Computed values

At the DFT (r2SCAN) level, an O atom (neighbours Ga at 1.85 Å (which has 4 O), Zn at 2.01 Å (3 O), Zn at 2.07 Å (5 O), Ga at 2.13 Å (5 O); 2.76 Å from the defect) at an O vacancy (charge 0; the missing O was bonded to 1 Ga and 3 Zn; nearest metals Zn at 1.7 Å, Zn at 1.7 Å, Zn at 1.9 Å, Ga at 2.1 Å and Ga at 3.3 Å) in a-In–Ga–Zn–O with cation ratio In:Ga:Zn = 1:3:6 (remark: not checked against measurements; a learned potential made the glass; with the core hole its sign may differ) shows an initial-state O 1s core-level binding energy shift relative to the O average in the defect-free film of 0.18 eV and an O 1s binding energy shift without final-state effects, relative to the same atom in the absence of the defect of 0.61 eV.
According to DFT (r2SCAN), an O atom (bonded to 1 In and 2 Ga; 3.57 Å from the defect) at interstitial H (charge -1; as a hydroxyl; nearest metals In at 2.5 Å, In at 2.5 Å, In at 2.5 Å, Ga at 2.9 Å and Ga at 3.1 Å) in amorphous InGaO_x (In/Ga = 1/2) (remark: not checked against measurements; a learned potential made the glass; metals trap two of the electrons, and in HSE06 such forms are almost never as stable as charge +1; includes a lasting rearrangement of the glass; without the cell's charged background, about 0.2 eV higher per unit of positive charge; with the core hole its sign may differ) has an initial-state O 1s core-level binding energy shift relative to the O average in the defect-free film of -0.38 eV and an O 1s binding energy shift without final-state effects, relative to the same atom in the absence of the defect of 0.00 eV.
According to DFT (r2SCAN), an O atom (bonded to 1 In and 2 Ga; to 2 In and 1 Ga without the defect; 1.44 Å from the defect) at an O vacancy (charge +2; the missing O was bonded to 1 In and 2 Ga; nearest metals Ga at 1.9 Å, Ga at 2.1 Å, In at 2.4 Å, In at 3.4 Å and In at 3.6 Å) in amorphous InGaO_x (In/Ga = 1/1) (remark: not checked against measurements; a learned potential made the glass; without the cell's charged background, about 0.2 eV higher per unit of positive charge; with the core hole its sign may differ) has an initial-state O 1s core-level binding energy shift relative to the O average in the defect-free film of 0.44 eV and an O 1s binding energy shift without final-state effects, relative to the same atom in the absence of the defect of 0.90 eV.
According to DFT (r2SCAN), an O atom (bonded to 2 In and 1 Ga; 3.22 Å from the defect) at an O vacancy (charge 0; the missing O was bonded to 3 In; nearest metals In at 1.9 Å, In at 1.9 Å, In at 2.5 Å, In at 3.0 Å and Ga at 3.4 Å) in a-In–Ga–Zn–O with cation ratio In:Ga:Zn = 3:2:1 (remark: not checked against measurements; a learned potential made the glass; with the core hole its sign may differ) has an initial-state O 1s core-level binding energy shift relative to the O average in the defect-free film of 0.28 eV and an O 1s binding energy shift without final-state effects, relative to the same atom in the absence of the defect of 0.20 eV.
According to DFT (r2SCAN), an O atom (bonded to 1 In and 2 Ga; 1.97 Å from the defect) at an O vacancy (charge +2; the missing O was bonded to 3 Ga; nearest metals Ga at 2.1 Å, Ga at 2.3 Å, Ga at 2.7 Å, Ga at 2.7 Å and Ga at 3.8 Å) in amorphous In-Ga oxide (In:Ga = 1:5) (remark: not checked against measurements; a learned potential made the glass; without the cell's charged background, about 0.2 eV higher per unit of positive charge; with the core hole its sign may differ) has an initial-state O 1s core-level binding energy shift relative to the O average in the defect-free film of 0.41 eV and an O 1s binding energy shift without final-state effects, relative to the same atom in the absence of the defect of 0.79 eV.
According to DFT (r2SCAN), an O atom (bonded to 3 In and 1 Ga; 2.84 Å from the defect) at interstitial H (charge -1; as H on metal; nearest metals Zn at 1.8 Å, In at 1.8 Å, Zn at 3.2 Å, Ga at 3.4 Å and Ga at 3.7 Å) in a-In–Ga–Zn–O with cation ratio In:Ga:Zn = 4:1:1 (remark: not checked against measurements; a learned potential made the glass; usually not the lowest form at this charge; includes a lasting rearrangement of the glass; without the cell's charged background, about 0.2 eV higher per unit of positive charge; with the core hole its sign may differ) has an initial-state O 1s core-level binding energy shift relative to the O average in the defect-free film of -0.32 eV and an O 1s binding energy shift without final-state effects, relative to the same atom in the absence of the defect of 0.02 eV.
At the DFT (r2SCAN) level, an O atom (bonded to 2 In and 1 Zn; 1.64 Å from the defect) at interstitial H (charge +1; as a hydroxyl; nearest metals In at 2.5 Å, In at 2.6 Å, In at 2.7 Å, In at 2.8 Å and Zn at 2.9 Å) in amorphous InZnO_x (In/Zn = 5/1) (remark: not checked against measurements; a learned potential made the glass; without the cell's charged background, about 0.2 eV higher per unit of positive charge; with the core hole its sign may differ) shows an initial-state O 1s core-level binding energy shift relative to the O average in the defect-free film of -0.02 eV and an O 1s binding energy shift without final-state effects, relative to the same atom in the absence of the defect of 0.45 eV.
At the DFT (r2SCAN) level, an O atom (bonded to 2 In and 2 Zn; 3.63 Å from the defect) at interstitial H (charge -1; as a hydroxyl; nearest metals In at 2.4 Å, In at 2.5 Å, In at 2.6 Å, Zn at 2.6 Å and In at 2.9 Å) in amorphous In-Zn oxide (In:Zn = 2:1) (remark: not checked against measurements; a learned potential made the glass; the structure isn't a minimum in HSE06; it may ionize in a larger cell; metals trap two of the electrons, and in HSE06 such forms are almost never as stable as charge +1; includes a lasting rearrangement of the glass; without the cell's charged background, about 0.2 eV higher per unit of positive charge; with the core hole its sign may differ) shows an initial-state O 1s core-level binding energy shift relative to the O average in the defect-free film of 0.43 eV and an O 1s binding energy shift without final-state effects, relative to the same atom in the absence of the defect of 0.20 eV.